Computed values

The B_{Si}–Va_{Si} complex in Si (silicon) (charge 0, spin 1/2, about Cs symmetry, nucleus: Si with 4 Si at 2.36 Å, 3.81 Å from the atom with the most spin) was studied in PBEsol on HSE06 geometries, where its N↑ − N↓ in the atom's Voronoi cell equals 0.032 electrons.